Computed values

[ωB97X-D3(BJ)] first-order saddle point on the gas-phase potential energy surface for MoOCl4 + SiF(OSiH3)3 → MoOCl3F + SiCl(OSiH3)3, singlet path; second reactant: a molecular model of a fluoride; surface modeled: silica: incipient Si–Cl bond distance = 2.19 Å, BO_Mayer(Si–Cl) of the forming bond = 0.74
[ωB97X-D3(BJ)] transition state (TS) of SiCl3(CH2CH2CH3)(g) + cyclo[OSiH2OSiH2OSiH2](g) → SiCl2(CH2CH2CH3)(OSiH2OSiH2OSiH2Cl)(g), singlet path; second reactant: a molecular model of a siloxane ring of three Si; surface modeled: silica: incipient Si–Cl bond distance = 2.21 Å, BO_Mayer(Si–Cl) of the forming bond = 0.90
[ωB97X-D3(BJ)] transition state of the gas-phase reaction HfCpCl3 + cyclo[CH2SiH2CH2SiH2] → Hf(CH2SiH2CH2SiH2Cl)CpCl2, singlet path; second reactant: a molecular model of a carbosilane ring of two Si; surface modeled: a low-k organosilicate (remark: another of the model's groups binds in the highest saddle, which may lie too low): incipient Si–Cl bond distance = 2.31 Å, BO_Mayer(Si–Cl) of the forming bond = 0.68
[ωB97X-D3(BJ)] product adduct in the gas-phase ligand-exchange reaction of RhCl(CO)2 with SiH2I2 to give RhI(CO)2 and SiH2ClI, multiplicity = 1: silicon–chlorine distance for the bond that the reaction forms = 2.07 Å, Mayer bond order of the Si–Cl bond formed in the reaction = 1.09
[ωB97X-D3(BJ)] gaseous SiCl2(OSiH3)⁺, singlet, cation of: dichloro(siloxo)silicon: Si(center)–Cl(ligand) distance = 1.949 Å, Si(center)–O(ligand) distance = 1.535 Å, Cl-Si-Cl angle (at the central atom) = 118 degrees, Cl-Si-O angle (at the central atom) = 121 degrees
[ωB97X-D3(BJ)] gaseous SiCl2(NCMe), name: (acetonitrile)dichlorosilicon: Si(center)–Cl(ligand) distance = 2.124 Å, internuclear separation R(Si–N) = 2.056 Å, Cl–Si–Cl angle = 100 deg, angle subtended at Si by Cl and N = 90 deg
[ωB97X-D3(BJ)] exchange reaction SiCl4(g) + Al(CH3)3(g) → SiCl3CH3(g) + Al(CH3)2Cl(g): distance between the Si and Cl atoms of the reacting bond in the first reactant = 2.02 Å, Mayer bond order in reactant 1 of the Si–Cl bond involved in the reaction = 1.25, Hirshfeld charge q_Si in reactant 1 = 0.34 e, separation between the Al and C atoms of the second reactant's reacting bond = 1.96 Å, MBO of the reacting Al–C bond in reactant 2 = 1.05, Hirshfeld partial charge on the Al atom of the second reactant = 0.59 e
[ωB97X-D3(BJ)] intermediate of the gas-phase reaction SiCl(CH3)3 + Si(CH3)(OSiH3)3 → Si(CH3)4 + SiCl(OSiH3)3, singlet, whose only reacting bonds are the old Si-C and the new Si-C; second reactant: a molecular model of a methyl; surface modeled: a low-k organosilicate: distance between the Si and Cl atoms whose bond is broken in the reaction = 3.42 Å, Mayer bond order (MBO) of the Si–Cl bond cleaved during the reaction = 0.06, distance between the Si and C atoms whose bond is broken in the reaction = 1.92 Å, Mayer bond order (MBO) of the Si–C bond cleaved during the reaction = 0.89, silicon–carbon distance for the bond that the reaction forms = 1.98 Å, Mayer bond order of the Si–C bond formed in the reaction = 0.81